{"formula": "Pd9Cu2In", "sg": "P4/mmm", "xc": "DFT-r2SCAN", "absorptive part ε_2 of the interband dielectric function averaged from 800 to 2500 nm": 46}
{"formula": "Sr3AlSn2", "sg": "Pnma", "xc": "DFT-r2SCAN", "formation enthalpy [eV atom⁻¹]": -0.63}